{"compound": "the gas-phase reaction Te(OiPr)2 + H2O → Te(OH)(OiPr) + iPrOH", "method": "transition-state theory on ωB97M-V//PBE0-D3(BJ)", "remark": "not checked against measurements; the barrier from the reactants' complex may be much higher", "decadic logarithm of the rate per molecule (s⁻¹) at T = 200 °C with 100 Pa of the co-reactant": -4.8, "decadic logarithm of the rate per molecule (s⁻¹) at T = 300 °C with 100 Pa of the co-reactant": -3.6, "decadic logarithm of the rate per molecule (s⁻¹) at T = 400 °C with 100 Pa of the co-reactant": -2.7}
{"compound": "gas-phase reaction InMe2(dmp) + NH3 → InMe(NH2)(dmp) + CH4", "system": "dmp: 3-dimethylaminopropyl", "method": "transition-state theory on CCSD(T)//PBE0-D3(BJ)", "remark": "not checked against measurements; the barrier from the reactants' complex may be much higher", "decadic logarithm of the rate per molecule (s⁻¹) at T = 200 °C with 100 Pa of the co-reactant": -9.3, "decadic logarithm of the rate per molecule (s⁻¹) at T = 300 °C with 100 Pa of the co-reactant": -7.2, "decadic logarithm of the rate per molecule (s⁻¹) at T = 400 °C with 100 Pa of the co-reactant": -5.8}
{"compound": "the gas-phase reaction Se(OtBu)2 + NH3 → Se(NH2)(OtBu) + tBuOH", "method": "transition-state theory on CCSD(T)//ωB97M-V", "remark": "not checked against measurements; the barrier from the reactants' complex may be much higher", "decadic logarithm of the rate per molecule (s⁻¹) at T = 200 °C with 100 Pa of the co-reactant": -15.1, "decadic logarithm of the rate per molecule (s⁻¹) at T = 300 °C with 100 Pa of the co-reactant": -12.1, "decadic logarithm of the rate per molecule (s⁻¹) at T = 400 °C with 100 Pa of the co-reactant": -9.9}
{"compound": "gas-phase reaction SiH3(NSi2H6) + HF → SiH3F + disilazane", "system": "NSi2H6: disilylamido", "method": "transition-state theory on CCSD(T)//PBE0-D3(BJ)", "remark": "not checked against measurements; the barrier from the reactants' complex may be much higher", "decadic logarithm of the rate per molecule (s⁻¹) at T = 200 °C with 100 Pa of the co-reactant": -4.9, "decadic logarithm of the rate per molecule (s⁻¹) at T = 300 °C with 100 Pa of the co-reactant": -3.5, "decadic logarithm of the rate per molecule (s⁻¹) at T = 400 °C with 100 Pa of the co-reactant": -2.5}
{"compound": "gas-phase reaction Sn(hmds)2 + H2O → Sn(hmds)(OH) + SiMe3(NHSiMe3)", "system": "hmds: bis(trimethylsilyl)amido", "method": "transition-state theory on ωB97M(2)//PBE0-D3(BJ)", "remark": "not checked against measurements; the reactants first form a complex; the barrier from the reactants' complex may be much higher", "decadic logarithm of the rate per molecule (s⁻¹) at T = 200 °C with 100 Pa of the co-reactant": 2.7, "decadic logarithm of the rate per molecule (s⁻¹) at T = 300 °C with 100 Pa of the co-reactant": 2.6, "decadic logarithm of the rate per molecule (s⁻¹) at T = 400 °C with 100 Pa of the co-reactant": 2.4}
{"compound": "gas-phase reaction AlH3(NMe3) + NH3 → AlH2(NH2)(NMe3) + H2", "method": "transition-state theory on ωB97M-V//PBE0-D3(BJ)", "remark": "not checked against measurements; the barrier from the reactants' complex may be much higher", "decadic logarithm of the rate per molecule (s⁻¹) at T = 200 °C with 100 Pa of the co-reactant": -5.4, "decadic logarithm of the rate per molecule (s⁻¹) at T = 300 °C with 100 Pa of the co-reactant": -4.0, "decadic logarithm of the rate per molecule (s⁻¹) at T = 400 °C with 100 Pa of the co-reactant": -2.9}
{"compound": "gas-phase reaction TiI4 + SiH4 → TiHI3 + SiH3I", "method": "transition-state theory on CCSD(T)//PBE0-D3(BJ)", "remark": "not checked against measurements", "decadic logarithm of the rate per molecule (s⁻¹) at T = 200 °C with 100 Pa of the co-reactant": -9.5, "decadic logarithm of the rate per molecule (s⁻¹) at T = 300 °C with 100 Pa of the co-reactant": -7.3, "decadic logarithm of the rate per molecule (s⁻¹) at T = 400 °C with 100 Pa of the co-reactant": -5.7}
{"compound": "gas-phase reaction Se(OtBu)2 + H2O → Se(OH)(OtBu) + tBuOH", "method": "transition-state theory on ωB97M(2)//PBE0-D3(BJ)", "remark": "not checked against measurements; the barrier from the reactants' complex may be much higher", "decadic logarithm of the rate per molecule (s⁻¹) at T = 200 °C with 100 Pa of the co-reactant": -13.1, "decadic logarithm of the rate per molecule (s⁻¹) at T = 300 °C with 100 Pa of the co-reactant": -10.4, "decadic logarithm of the rate per molecule (s⁻¹) at T = 400 °C with 100 Pa of the co-reactant": -8.5}
{"compound": "the gas-phase reaction SiH3Me + NH3 → SiH3(NH2) + CH4", "method": "transition-state theory on r2SCAN-D4//PBE0-D3(BJ)", "remark": "not checked against measurements; the barrier from the reactants' complex may be much higher", "decadic logarithm of the rate per molecule (s⁻¹) at T = 200 °C with 100 Pa of the co-reactant": -18.3, "decadic logarithm of the rate per molecule (s⁻¹) at T = 300 °C with 100 Pa of the co-reactant": -14.5, "decadic logarithm of the rate per molecule (s⁻¹) at T = 400 °C with 100 Pa of the co-reactant": -11.9}
{"compound": "gas-phase reaction SiH2Cl2 + H2O → SiHCl2(OH) + H2", "method": "transition-state theory on PBE0-D3(BJ)", "remark": "not checked against measurements; the barrier from the reactants' complex may be much higher", "decadic logarithm of the rate per molecule (s⁻¹) at T = 200 °C with 100 Pa of the co-reactant": -11.2, "decadic logarithm of the rate per molecule (s⁻¹) at T = 300 °C with 100 Pa of the co-reactant": -8.7, "decadic logarithm of the rate per molecule (s⁻¹) at T = 400 °C with 100 Pa of the co-reactant": -7.0}
{"compound": "gas-phase reaction Rh(iPr-amd)(cod) + NH3 → Rh(NH2)(cod) + HiPr-amd", "system": "cod: 1,5-cyclooctadiene, iPr-amd: N,N'-diisopropylacetamidinato", "method": "transition-state theory on ωB97M-V//PBE0-D3(BJ)", "remark": "not checked against measurements; the saddle lies below the separated products; the barrier from the reactants' complex may be much higher", "decadic logarithm of the rate per molecule (s⁻¹) at T = 200 °C with 100 Pa of the co-reactant": -5.4, "decadic logarithm of the rate per molecule (s⁻¹) at T = 300 °C with 100 Pa of the co-reactant": -2.7, "decadic logarithm of the rate per molecule (s⁻¹) at T = 400 °C with 100 Pa of the co-reactant": -0.7}
{"compound": "gas-phase reaction Hf(NMe2)4 + NH3 → Hf(NH2)(NMe2)3 + HNMe2", "method": "transition-state theory on r2SCAN-D4//PBE0-D3(BJ)", "remark": "not checked against measurements; the saddle lies below the separated products; the barrier from the reactants' complex may be much higher", "decadic logarithm of the rate per molecule (s⁻¹) at T = 200 °C with 100 Pa of the co-reactant": 0.6, "decadic logarithm of the rate per molecule (s⁻¹) at T = 300 °C with 100 Pa of the co-reactant": 0.8, "decadic logarithm of the rate per molecule (s⁻¹) at T = 400 °C with 100 Pa of the co-reactant": 1.0}